gaseous ZnH(SiH3), name: hydrido(silyl)zinc; ωB97X-D3(BJ); distance between the central Zn atom and a coordinating H atom: 1.553 angstrom; Zn-Si internuclear distance: 2.366 angstrom; θ(H–Zn–Si): 180 deg